With HSE06-D3(BJ)//r²SCAN+rVV10, we obtain for the etch step (*Ge)(*GeH)(*Si)SiH + H(g) → (*GeH)(*Si)SiH2 + *Ge• (H• breaking the Si-Ge back bond, from the Si side) on Si0.5Ge0.5(100)-(2×1), with one H on each dimer atom (at a site with one Si that starts bonded to H at 1.49, Si at 2.36, Ge at 2.40 and Ge at 2.45 Å, whose 2.40 Å bond breaks, 1.22 nm² cell) (remark: not checked against measurements; one random arrangement of the alloy) a reaction energy ΔE_r (product relative to isolated reactants) of -1.02 eV.
With r²SCAN+rVV10, we obtain for the reaction Si-O + H2 → Si-H + H-O of one molecule with one Si-O bond in organosilica glass (SiCOH) with Si:CH3 = 3:2 (model composition Si₂₇C₁₈O₄₅H₅₄) (at one 1.63 Å bond selected for a low product energy, attacked Si coordinated by 3 O and 1 C, leaving O by 2 Si, Si–O–Si angle 140°) (remark: barely checked against measurements; the glass is a bond-switching model; probably about 0.2 eV too low, to judge by coupled cluster on molecules) a transition state energy E_TS (referenced to the free gas and pristine glass) of 2.47 eV and an activation energy E_a from the lowest-energy pre-reaction state at the bond of 2.56 eV.
Calculations on the gas-phase dissociative electron attachment e⁻ + Sn(nBu)Cl3 → SnCl3 + nBu⁻ with ωB97M-V//ωB97X-D3(BJ) (remark: not checked against measurements) yield a thermodynamic threshold (T = 0 K) of 2.89 eV.
With RPBE//rev-vdW-DF2, we obtain for the reaction Ru(C6H6)(tmm)(g) + 10 HCOOH(g) → Ru(s) + 20 CO(g) + 16 H2(g) (tmm: trimethylenemethane) (remark: this method missed its lab check, putting depositions too far uphill) an electronic energy of reaction of 19.61 eV, a Δ_rG at 200 °C, p_i = 1 bar for every gas of -1.17 eV, a Δ_rG at 300 °C, p_i = 1 bar for every gas of -4.63 eV and a Δ_rG at 400 °C, p_i = 1 bar for every gas of -8.12 eV.
With r²SCAN+rVV10, we obtain for the reaction Ru(CO)3(dmbd·H)* + H2 → RuH(CO)3* + dmbd·H2 on amorphous Ta2O5 with 4.7 OH per nm², carrying the product of O-H* + Ru(dmbd)(CO)3 → O-Ru(CO)3(dmbd·H)* (lateral cell area: 1.27 nm²) (remark: not checked against measurements; one patch of a glass that a learned potential made; the precursor's own reaction is doubtful; the slab has a lower form) a final-state energy with products adsorbed, relative to reactants at infinite separation of -0.12 eV, an E(separated products) − E(separated reactants) of 0.86 eV, a reaction energy between isolated reactants and isolated products, surface annealed of 0.50 eV and an energy required to desorb the gaseous product of 0.98 eV.
With harmonic transition-state theory on r²SCAN+rVV10//rev-vdW-DF2, we obtain for CHNH₂(ads) → CNH₂(ads) + H(ads) on the Rh(111) surface (remark: the same calculation in rev-vdW-DF2 missed its lab check on barriers; the slab's lower magnetic state isn't used) a log10 of the forward rate constant in s⁻¹ at 200 °C of 10.4, a log10 of the forward rate constant in s⁻¹ at 300 °C of 11.1, a log10 of the forward rate constant in s⁻¹ at 400 °C of 11.6 and a lg(k_rev/s⁻¹) at 300 °C, site-normalised, unit coverages of 3.7.
With rev-vdW-DF2, we obtain for I₄Zr (C2/c) (remark: has imaginary modes) an energy of a P1̄ polymorph relative to this structure of 0.059 eV per atom and an energy of a P2/c polymorph relative to this structure of 0.001 eV per atom.
With HSE06 hybrid DFT, we obtain for polar orthorhombic ZrO₂ whose cation sites are 6.25% La and 6.25% Ga, with 3.12% of the O sites vacant to compensate (zero stress, one Zr₂₈La₂Ga₂O₆₂ special quasirandom structure (SQS)) (remark: not checked against measurements; the polar phase is strongly distorted) a computed bandgap (counting any defect levels) of 5.17 eV.